According to r²SCAN, zinc- and tungsten-codoped wurtzite AlN, with 6.25% and 2.08% of cation sites occupied, respectively (zero stress, one Al44Zn3WN48 special quasirandom structure (SQS)) has an ε11^S (static, ⊥ c) of 8.27 and an ε33^S (static) of 10.12.